First-principles data

r2SCAN+U run on Cs₃Mn₃V₄O₁₆ [P1̄] (remark: the magnetic order is undecided) finished: maximum on-site magnetic moment = 3.36 μ_B, saturation magnetization = 0.32 T, ferromagnetic stabilization energy relative to the lowest competing magnetic order = 0.0 meV per magnetic atom
r2SCAN meta-GGA run on ScFe₈In₄ [I4/mmm] finished: maximum on-site magnetic moment = 3.07 μ_B, saturation magnetization = 1.20 T, absolute value of the spin polarization at EF = 24 %, ferromagnetic stabilization energy relative to the lowest competing magnetic order = 177 meV per magnetic atom
r2SCAN meta-GGA run on Nb2CoB2 [P4/mbm] finished: maximum on-site magnetic moment = 1.70 μ_B, saturation magnetization = 0.42 T, absolute value of the spin polarization at EF = 6 %, ferromagnetic stabilization energy relative to the lowest competing magnetic order = 18 meV per magnetic atom
r2SCAN meta-GGA run on Sr₂NdRuO₆ [Pc] (remark: 4f moments left out) finished: maximum on-site magnetic moment = 1.62 μ_B, saturation magnetization = 0.00 T, ferromagnetic stabilization energy relative to the lowest competing magnetic order = -12 meV per magnetic atom
r2SCAN meta-GGA run on Er3Fe2Si3 [Cmcm] (remark: 4f moments left out) finished: maximum on-site magnetic moment = 2.23 μ_B, saturation magnetization = 0.00 T, absolute value of the spin polarization at EF = 0.00 %, ferromagnetic stabilization energy relative to the lowest competing magnetic order = -62 meV per magnetic atom
r2SCAN meta-GGA run on Zr₃Mn₂Ga₆ [Pmmn] finished: maximum on-site magnetic moment = 3.49 μ_B, saturation magnetization = 0.00 T, absolute value of the spin polarization at EF = 0.00 %, ferromagnetic stabilization energy relative to the lowest competing magnetic order = -28 meV per magnetic atom
r2SCAN meta-GGA run on Y₂CuSe [R3̄m] (remark: the magnetic order is undecided) finished: maximum on-site magnetic moment = 0.07 μ_B, saturation magnetization = 0.00 T, absolute value of the spin polarization at EF = 0.00 %, ferromagnetic stabilization energy relative to the lowest competing magnetic order = -2 meV per magnetic atom
r2SCAN+U run on MgFeGaO₄ [Imma] finished: maximum on-site magnetic moment = 4.03 μ_B, saturation magnetization = 0.00 T, ferromagnetic stabilization energy relative to the lowest competing magnetic order = -10 meV per magnetic atom
r2SCAN meta-GGA run on Mn₂Co₃Si [P3̄m1] finished: maximum on-site magnetic moment = 3.05 μ_B, saturation magnetization = 1.58 T, absolute value of the spin polarization at EF = 100 %, ferromagnetic stabilization energy relative to the lowest competing magnetic order = 75 meV per magnetic atom
r2SCAN meta-GGA run on Ca3BiO6 [R-3] finished: maximum on-site magnetic moment = 0.17 μ_B, saturation magnetization = 0.08 T, absolute value of the spin polarization at EF = 100 %, ferromagnetic stabilization energy relative to the lowest competing magnetic order = 11 meV per magnetic atom
r2SCAN meta-GGA run on Dy₃NiSi₂ [Pnma] (remark: 4f moments left out; the magnetic order is undecided) finished: maximum on-site magnetic moment = 0.09 μ_B, saturation magnetization = 0.08 T, absolute value of the spin polarization at EF = 11 %
r2SCAN meta-GGA run on Fe₃SnGe₂ [P6/mmm] finished: maximum on-site magnetic moment = 2.42 μ_B, saturation magnetization = 0.00 T, absolute value of the spin polarization at EF = 0.00 %, ferromagnetic stabilization energy relative to the lowest competing magnetic order = -15 meV per magnetic atom
r2SCAN meta-GGA run on Fe₇Ni₃ [P4/mmm] finished: maximum on-site magnetic moment = 2.93 μ_B, saturation magnetization = 2.17 T, absolute value of the spin polarization at EF = 62 %, ferromagnetic stabilization energy relative to the lowest competing magnetic order = 27 meV per magnetic atom [observed: Fe0.7Ni0.3 (alloy): saturation moment per atom = 2.272 μB (2 K, mean moment, mainly bcc with minor fcc before annealing)]
r2SCAN meta-GGA run on YFe₂Al [P6₃/mmc] finished: maximum on-site magnetic moment = 2.53 μ_B, saturation magnetization = 0.00 T, absolute value of the spin polarization at EF = 0.00 %, ferromagnetic stabilization energy relative to the lowest competing magnetic order = -25 meV per magnetic atom
r2SCAN meta-GGA run on NiPd2 [I4/mmm] finished: maximum on-site magnetic moment = 1.08 μ_B, saturation magnetization = 0.46 T, absolute value of the spin polarization at EF = 73 %, ferromagnetic stabilization energy relative to the lowest competing magnetic order = 27.1 meV per magnetic atom
r2SCAN+U run on SrV₃O₇ [Pmmn] finished: maximum on-site magnetic moment = 0.71 μ_B, saturation magnetization = 0.00 T, ferromagnetic stabilization energy relative to the lowest competing magnetic order = -3 meV per magnetic atom
r2SCAN meta-GGA run on Sc₃TiO₆ [R3] finished: maximum on-site magnetic moment = 0.60 μ_B, saturation magnetization = 0.00 T, ferromagnetic stabilization energy relative to the lowest competing magnetic order = -3 meV per magnetic atom
r2SCAN meta-GGA run on FePt₆Zn [P4/mmm] finished: maximum on-site magnetic moment = 3.56 μ_B, saturation magnetization = 0.47 T, absolute value of the spin polarization at EF = 17 %, ferromagnetic stabilization energy relative to the lowest competing magnetic order = 10 meV per magnetic atom
r2SCAN+U run on LiV4O10 [Pmn21] finished: maximum on-site magnetic moment = 0.64 μ_B, saturation magnetization = 0.00 T, ferromagnetic stabilization energy relative to the lowest competing magnetic order = -9 meV per magnetic atom
r2SCAN meta-GGA run on GdPdZn₂ [Cmcm] (remark: the magnetic order is undecided) finished: maximum on-site magnetic moment = 7.08 μ_B, saturation magnetization = 0.00 T, absolute value of the spin polarization at EF = 0.00 %, ferromagnetic stabilization energy relative to the lowest competing magnetic order = -3 meV per magnetic atom
r2SCAN meta-GGA run on tetragonal chromium monoboride (remark: the magnetic order is undecided) finished: maximum on-site magnetic moment = 0.45 μ_B, saturation magnetization = 0.00 T, absolute value of the spin polarization at EF = 0.00 %, ferromagnetic stabilization energy relative to the lowest competing magnetic order = -2 meV per magnetic atom
r2SCAN meta-GGA run on Fe₃Co₄Ge [P4/mmm] finished: maximum on-site magnetic moment = 3.15 μ_B, saturation magnetization = 1.99 T, absolute value of the spin polarization at EF = 28 %, ferromagnetic stabilization energy relative to the lowest competing magnetic order = 191 meV per magnetic atom
r2SCAN+U run on MgCdFe4O8 [F-43m] finished: maximum on-site magnetic moment = 4.01 μ_B, saturation magnetization = 0.00 T, ferromagnetic stabilization energy relative to the lowest competing magnetic order = -19 meV per magnetic atom
r2SCAN meta-GGA run on Fe₈Ga [I4/mmm] finished: maximum on-site magnetic moment = 2.78 μ_B, saturation magnetization = 2.26 T, absolute value of the spin polarization at EF = 41 %, ferromagnetic stabilization energy relative to the lowest competing magnetic order = 219 meV per magnetic atom